First-principles data

* CrPdO$_{4}$ (space group Cmmm, #65), all spins aligned parallel: PBEsol lattice constant a 6.274 Å, lattice constant b 6.326 Å, lattice constant c 2.990 Å, density 6.224 g/cm³, mean distance to the nearest neighbour 1.881 Å
* Co$_{2}$MgB$_{2}$ (space group I4/mmm, #139): PBEsol lattice constant a 3.429 Å, lattice constant c 8.127 Å, density 5.693 g/cm³, mean distance to the nearest neighbour 2.097 Å
* Sn$_{3}$TiS$_{7}$Se (space group R3m, #160), +1% uniaxial deformation along [0001]: HSE06 lattice constant a 7.423 Å, lattice constant c 17.59 Å, density 4.200 g/cm³, mean distance to the nearest neighbour 2.511 Å, shortest distance from Sn to its first shell of neighbours 2.559 Å, longest distance from Sn to its first shell of neighbours 2.666 Å
* S (space group P3$_{2}$21, #154), +1% uniaxial deformation along [0001]: HSE06+D3 lattice constant a 8.012 Å, lattice constant c 4.370 Å, density 1.972 g/cm³, mean distance to the nearest neighbour 2.045 Å, shortest distance from S to its first shell of neighbours 2.044 Å, longest distance from S to its first shell of neighbours 2.049 Å; vs experiment: unstrained S (octahedral (orthorhombic), Fddd): density 2.07 g/cm³ (273 K)
* Pd$_{6}$CoFe (space group P4/mmm, #123): PBEsol lattice constant a 3.811 Å, lattice constant c 7.635 Å, density 11.28 g/cm³, mean distance to the nearest neighbour 2.695 Å, shortest distance from Co to its first shell of neighbours 2.694 Å, longest distance from Co to its first shell of neighbours 2.695 Å
* SnCa$_{3}$Se$_{4}$ (space group P4/mmm, #123): r2SCAN lattice constant a 4.219 Å, lattice constant c 11.98 Å, density 4.321 g/cm³, mean distance to the nearest neighbour 2.978 Å
* WMoS3Se, sheet, -1% uniaxial strain in its plane, at right angles to a shortest lattice vector: HSE06 lattice constant a 3.193 Å, lattice constant b 5.461 Å, mean distance to the nearest neighbour 2.404 Å, height between the outermost atoms 3.264 Å, shortest distance from W to its first shell of neighbours 2.382 Å, longest distance from W to its first shell of neighbours 2.508 Å
* stannite ZnCu$_{2}$SiTe$_{4}$, +1.5% uniaxial deformation along [110]: HSE06 lattice constant a 6.034 Å, lattice constant c 11.88 Å, density 5.613 g/cm³, mean distance to the nearest neighbour 2.571 Å, shortest distance from Si to its first shell of neighbours 2.543 Å, longest distance from Si to its first shell of neighbours 2.548 Å; vs experiment: unstrained ZnCu2SiTe4 (stannite, I-42m): a = 5.972, c = 11.797 Å (300 K), density 5.77 g/cm³ (300 K, X-ray)